First-principles data

Within ωB97M-V/SMD//B3LYP-D4, the aqueous transformation of the reactants H2O2 and In(OH)2(OInF(OH)(H2O))(H2O) into the products InF(OH)(OOH)(H2O) and In(OH)3(H2O) (1 molar in pure water, molecules treated as undissociated, explicit solvent omitted) (remark: checked against only a few measurements) is found to have a free energy of reaction ΔG_r (T = 25 °C) of 49.5 kJ mol⁻¹ and an electronic energy change of the reaction of 69.5 kJ mol⁻¹.

Within PBE0-D3(BJ)/SMD//B3LYP-D4, the formation of P(O)(OH)2(OB(OH)2) and BH2(NH2) from B(OH)2(NHBH2) and H3PO4 in water (1 molar in pure water, molecules treated as undissociated, explicit solvent omitted) (remark: checked against only a few measurements) is found to have a free energy of reaction ΔG_r (T = 25 °C) of -26.2 kJ mol⁻¹.

the aqueous-phase reaction between H2O and Ge(OH)2(SiH3)2 forming Ge(OH)3(SiH3) and SiH4 (1 molar in pure water, molecules treated as undissociated, explicit solvent omitted) was studied in DLPNO-CCSD(T)/CBS//B3LYP-D4 plus ωB97M-V/SMD solvation (remark: checked against only a few measurements), where its free energy of reaction ΔG_r (T = 25 °C) equals -37.3 kJ mol⁻¹.

Within DLPNO-CCSD(T)/CBS//B3LYP-D4 plus ωB97M-V/SMD solvation, the aqueous-phase reaction between NH3 and SiCl(SiH3)3 forming HCl and Si(NH2)(SiH3)3 (1 molar in pure water, molecules treated as undissociated, explicit solvent omitted) (remark: checked against only a few measurements) is found to have a free energy of reaction ΔG_r (T = 25 °C) of 57.9 kJ mol⁻¹.

Within ωB97M-V/SMD//B3LYP-D4, the aqueous-phase reaction between HF and GaCl2(PH2)(H2O) forming PH3 and GaFCl2(H2O) (1 molar in pure water, molecules treated as undissociated, explicit solvent omitted) (remark: checked against only a few measurements; the continuum hydrates HF too weakly) is found to have a free energy of reaction ΔG_r (T = 25 °C) of -45.7 kJ mol⁻¹ and an electronic energy change of the reaction of -37.6 kJ mol⁻¹.

Within r2SCAN-D4/SMD//B3LYP-D4, the aqueous reaction HCl + Hf(OH)3(OAl(OH)2(H2O)) → Al(OH)3(H2O) + HfCl(OH)3 (undissociated molecules at 1 mol/L in pure water, no explicit solvent) (remark: checked against only a few measurements) is found to have a free energy of reaction ΔG_r (T = 25 °C) of -27.3 kJ mol⁻¹.

the aqueous-phase reaction between CH3C(O)OOH and GeH2(GeH3)2 forming CH3COOH and GeH(OH)(GeH3)2 (1 molar in pure water, molecules treated as undissociated, explicit solvent omitted) was studied in ωB97M-V/SMD//B3LYP-D4 (remark: checked against only a few measurements), where its free energy of reaction ΔG_r (T = 25 °C) equals -354.5 kJ mol⁻¹ and its electronic energy change of the reaction equals -361.9 kJ mol⁻¹.

Within ωB97M-V/C-PCM//B3LYP-D4, the aqueous reaction Si(OH)2(OSiH3)(CH=CH2) + H3PO4 → Si(OH)2(CH=CH2)(OP(O)(OH)2) + SiH3(OH) (1 molar in pure water, molecules treated as undissociated, explicit solvent omitted) (remark: checked against only a few measurements) is found to have a free energy of reaction ΔG_r (T = 25 °C) of 8.5 kJ mol⁻¹.

Within PBE0-D3(BJ)/SMD//B3LYP-D4, the aqueous HCl + Zr(OH)3(OZrF(OH)2) reaction that gives ZrFCl(OH)2 + Zr(OH)4 (1 molar in pure water, molecules treated as undissociated, explicit solvent omitted) (remark: checked against only a few measurements) is found to have a free energy of reaction ΔG_r (T = 25 °C) of -29.8 kJ mol⁻¹.

Within DLPNO-CCSD(T)/CBS//B3LYP-D4 plus ωB97M-V/SMD solvation, the aqueous-phase reaction between HF and SiF2(OH)(OSiH3) forming SiH3(OH) and SiF3(OH) (1 molar in pure water, molecules treated as undissociated, explicit solvent omitted) (remark: checked against only a few measurements; the continuum hydrates HF too weakly) is found to have a free energy of reaction ΔG_r (T = 25 °C) of -18.5 kJ mol⁻¹.

Within ωB97M-V/C-PCM//B3LYP-D4, the aqueous reaction HCl + Si(OH)(NH2)2(NHSiH3) → SiH3(NH2) + SiCl(OH)(NH2)2 (undissociated molecules at 1 mol/L in pure water, no explicit solvent) (remark: checked against only a few measurements) is found to have a free energy of reaction ΔG_r (T = 25 °C) of -37.7 kJ mol⁻¹.

the aqueous H2O + Sn(OH)3(OIn(OH)2(H2O)) reaction that gives In(OH)3(H2O) + Sn(OH)4 (1 molar in pure water, molecules treated as undissociated, explicit solvent omitted) was studied in ωB97M-V/C-PCM//B3LYP-D4 (remark: checked against only a few measurements), where its free energy of reaction ΔG_r (T = 25 °C) equals 3.3 kJ mol⁻¹.

the aqueous-phase reaction between NH2OH and Si(OH)3(NH2) forming NH3 and Si(OH)3(ONH2) (1 molar in pure water, molecules treated as undissociated, explicit solvent omitted) was studied in PBE0-D3(BJ)/SMD//B3LYP-D4 (remark: checked against only a few measurements), where its free energy of reaction ΔG_r (T = 25 °C) equals -26.7 kJ mol⁻¹.

Within ωB97M-V/C-PCM//B3LYP-D4, H3PO4 + Si(OH)(OSiH3)3 → Si(OH)(OSiH3)2(OP(O)(OH)2) + SiH3(OH) in water (1 molar in pure water, molecules treated as undissociated, explicit solvent omitted) (remark: checked against only a few measurements) is found to have a free energy of reaction ΔG_r (T = 25 °C) of 12.2 kJ mol⁻¹.

Within PBE0-D3(BJ)/SMD//B3LYP-D4, the aqueous-phase reaction between HF and SiH(NH2)2(NHSiH3) forming SiH3(NH2) and SiHF(NH2)2 (1 molar in pure water, molecules treated as undissociated, explicit solvent omitted) (remark: checked against only a few measurements; the continuum hydrates HF too weakly) is found to have a free energy of reaction ΔG_r (T = 25 °C) of -78.4 kJ mol⁻¹.

Within ωB97M-V/SMD//B3LYP-D4, the aqueous reaction HF + Si(NH2)2(NHSiH3)2 → SiH3(NH2) + SiF(NH2)2(NHSiH3) (undissociated molecules at 1 mol/L in pure water, no explicit solvent) (remark: checked against only a few measurements; the continuum hydrates HF too weakly) is found to have a free energy of reaction ΔG_r (T = 25 °C) of -82.1 kJ mol⁻¹ and an electronic energy change of the reaction of -72.4 kJ mol⁻¹.

Within DLPNO-CCSD(T)/CBS//B3LYP-D4 plus ωB97M-V/SMD solvation, the aqueous-phase reaction between HOCl and SiH2(SiH3)2 forming HCl and SiH2(SiH3)(OSiH3) (1 molar in pure water, molecules treated as undissociated, explicit solvent omitted) (remark: checked against only a few measurements) is found to have a free energy of reaction ΔG_r (T = 25 °C) of -408.0 kJ mol⁻¹.

Within ωB97M-V/SMD//B3LYP-D4, the aqueous reaction HF + Si(OH)3(OSi(OH)2(OSi(OH)3)) → Si(OH)4 + Si(OH)3(OSiF(OH)2) (1 molar in pure water, molecules treated as undissociated, explicit solvent omitted) (remark: checked against only a few measurements; the continuum hydrates HF too weakly) is found to have a free energy of reaction ΔG_r (T = 25 °C) of -29.6 kJ mol⁻¹ and an electronic energy change of the reaction of -5.0 kJ mol⁻¹.

the aqueous reaction H8N4Si2 (SMILES N[Si]1(N)N[SiH2]N1) + H3PO4 → Si(NH2)2(NHSiH2NH2)(OP(O)(OH)2) (1 molar in pure water, molecules treated as undissociated, explicit solvent omitted) was studied in r2SCAN-D4/SMD//B3LYP-D4 (remark: checked against only a few measurements), where its free energy of reaction ΔG_r (T = 25 °C) equals -134.0 kJ mol⁻¹.

Within ωB97M-V/C-PCM//B3LYP-D4, the aqueous-phase reaction between H2O2 and Si(OH)2(SiH3)2 forming H2O and Si(OH)2(SiH3)(OSiH3) (1 molar in pure water, molecules treated as undissociated, explicit solvent omitted) (remark: checked against only a few measurements) is found to have a free energy of reaction ΔG_r (T = 25 °C) of -548.6 kJ mol⁻¹.

the aqueous reaction CH3COOH + Si(OH)3(OB(OH)2) → B(OH)2(OC(O)(CH3)) + Si(OH)4 (1 molar in pure water, molecules treated as undissociated, explicit solvent omitted) was studied in PBE0-D3(BJ)/SMD//B3LYP-D4 (remark: checked against only a few measurements), where its free energy of reaction ΔG_r (T = 25 °C) equals 19.5 kJ mol⁻¹.

the aqueous-phase reaction between HCl and SiH2(SiH3)2 forming H2 and SiHCl(SiH3)2 (1 molar in pure water, molecules treated as undissociated, explicit solvent omitted) was studied in DLPNO-CCSD(T)/CBS//B3LYP-D4 plus ωB97M-V/SMD solvation (remark: checked against only a few measurements), where its free energy of reaction ΔG_r (T = 25 °C) equals -57.4 kJ mol⁻¹.

the aqueous transformation of the reactants NH2OH and In(OH)2(OIn(OH)2(H2O))(H2O) into the products In(OH)2(ONH2)(H2O) and In(OH)3(H2O) (1 molar in pure water, molecules treated as undissociated, explicit solvent omitted) was studied in ωB97M-V/SMD//B3LYP-D4 (remark: checked against only a few measurements), where its free energy of reaction ΔG_r (T = 25 °C) equals 20.5 kJ mol⁻¹ and its electronic energy change of the reaction equals 37.8 kJ mol⁻¹.

the aqueous-phase reaction between H2O and GeHF(SiH3)2 forming H2 and GeF(OH)(SiH3)2 (1 molar in pure water, molecules treated as undissociated, explicit solvent omitted) was studied in r2SCAN-D4/SMD//B3LYP-D4 (remark: checked against only a few measurements), where its free energy of reaction ΔG_r (T = 25 °C) equals -20.9 kJ mol⁻¹.

Within PBE0-D3(BJ)/SMD//B3LYP-D4, the aqueous reaction Si(OH)2(NH2)(OSiH3) + H2O → Si(OH)3(NH2) + SiH3(OH) (undissociated molecules at 1 mol/L in pure water, no explicit solvent) (remark: checked against only a few measurements) is found to have a free energy of reaction ΔG_r (T = 25 °C) of 5.5 kJ mol⁻¹.

the aqueous-phase reaction between H2O and SiF(OH)2(CH2SiH3) forming SiH3(CH3) and SiF(OH)3 (1 molar in pure water, molecules treated as undissociated, explicit solvent omitted) was studied in DLPNO-CCSD(T)/CBS//B3LYP-D4 plus ωB97M-V/SMD solvation (remark: checked against only a few measurements), where its free energy of reaction ΔG_r (T = 25 °C) equals -92.0 kJ mol⁻¹.

the aqueous reaction HF + H6N2O2Si2 (SMILES O[Si]1(O)N[SiH2]N1) → SiF(OH)2(NHSiH2NH2) (1 molar in pure water, molecules treated as undissociated, explicit solvent omitted) was studied in DLPNO-CCSD(T)/CBS//B3LYP-D4 plus ωB97M-V/SMD solvation (remark: checked against only a few measurements; the continuum hydrates HF too weakly), where its free energy of reaction ΔG_r (T = 25 °C) equals -127.2 kJ mol⁻¹.

the aqueous-phase reaction between H2O2 and InCl2(SbH2)(H2O) forming H2O and InCl2(OSbH2)(H2O) (1 molar in pure water, molecules treated as undissociated, explicit solvent omitted) was studied in ωB97M-V/SMD//B3LYP-D4 (remark: checked against only a few measurements), where its free energy of reaction ΔG_r (T = 25 °C) equals -281.0 kJ mol⁻¹ and its electronic energy change of the reaction equals -290.7 kJ mol⁻¹.

the aqueous reaction HBr + Zr(OH)3(OZr(OH)3) → ZrBr(OH)3 + Zr(OH)4 (undissociated molecules at 1 mol/L in pure water, no explicit solvent) was studied in DLPNO-CCSD(T)/CBS//B3LYP-D4 plus ωB97M-V/SMD solvation (remark: checked against only a few measurements), where its free energy of reaction ΔG_r (T = 25 °C) equals -33.4 kJ mol⁻¹.

the aqueous reaction Si(OH)2(OSiH3)(CH2CH2CH2NH2) + H2O → Si(OH)3(CH2CH2CH2NH2) + SiH3(OH) (undissociated molecules at 1 mol/L in pure water, no explicit solvent) was studied in DLPNO-CCSD(T)/CBS//B3LYP-D4 plus ωB97M-V/SMD solvation (remark: checked against only a few measurements), where its free energy of reaction ΔG_r (T = 25 °C) equals 10.7 kJ mol⁻¹.

Within DLPNO-CCSD(T)/CBS//B3LYP-D4 plus ωB97M-V/SMD solvation, the aqueous-phase reaction between HF and GeH2(OH)(SiH3) forming H2 and GeHF(OH)(SiH3) (1 molar in pure water, molecules treated as undissociated, explicit solvent omitted) (remark: checked against only a few measurements; the continuum hydrates HF too weakly) is found to have a free energy of reaction ΔG_r (T = 25 °C) of -44.7 kJ mol⁻¹.

Within ωB97M-V/C-PCM//B3LYP-D4, the aqueous H2O + Ge(OH)3(NHGe(OH)3) reaction that gives Ge(OH)3(NH2) + Ge(OH)4 (1 molar in pure water, molecules treated as undissociated, explicit solvent omitted) (remark: checked against only a few measurements) is found to have a free energy of reaction ΔG_r (T = 25 °C) of -23.0 kJ mol⁻¹.